DFT (PBEsol) gives Ni substituting for Cd in CdIn2O4 in I41/amd (1 in 4) (remark: doubtful: the run may have ended in a false, metastable or unconverged electronic or spin state) an energy of substitution of 2.3 eV.
r2SCAN-L gives PdAl4Si in R-3m an electronic density of states near the Fermi level (within about 0.2 eV) of 0.313 states/eV per atom.